DFT results

| Compound | System | Functional | Remark | log10 of the forward rate coefficient in s⁻¹ at 200 °C | log10 of the forward rate coefficient in s⁻¹ at 300 °C | log10 of the forward rate coefficient in s⁻¹ at 400 °C |
|---|---|---|---|---|---|---|
| reaction Mo(CH2CHCH2)Cp(CO)2* → Mo(CH2CHCH2)Cp(CO)* + CO* on Mo(110) precovered with 2.9 CH2CHCH2 per nm² | lateral cell area: 1.75 nm² | harmonic transition-state theory on optB88-vdW//rev-vdW-DF2 | the same calculation in rev-vdW-DF2 missed its lab check on clean surfaces' barriers; the layer rearranges into a higher form than its reference, and a lower one may exist; an adsorbed state may be short-lived; the search may have missed a lower arrangement of the layer; only an estimate, as no saddle converged; may be too fast, as any rise to the separated fragments isn't counted | 7.4 | 8.3 | 9.0 |